Calculations on the tetragonal Nb4CrN5 (100) surface (I4/m) (thickness t = 13.7 Å) with DFT (r2SCAN) (remark: doubtful) yield a surface energy per unit area of 1.6 J/m2. Calculations on a sheet of Hf3S2Se3Te (Cm) (2 layers) with HSE06+D3 yield a mean distance to the closest neighbouring atom of 2.609 Å, a z_max − z_min of the atomic positions of 9.969 Å and an average layer spacing d_avg of 6.497 Å.